1. ZrRh2Si2 [I4/mmm]: r2SCAN meta-GGA avg. Bader vol. (Zr) 14.3 Å3, avg. Bader vol. (Rh) 17.8 Å3, avg. Bader vol. (Si) 13.1 Å3
2. Ac2Fe2Ge2N [C2/m]: r2SCAN meta-GGA mean net atomic charge of Ac from Bader analysis 1.71 e, mean net atomic charge of Fe from Bader analysis 0.38 e, mean net atomic charge of Ge from Bader analysis -1.27 e, mean net atomic charge of N from Bader analysis -1.64 e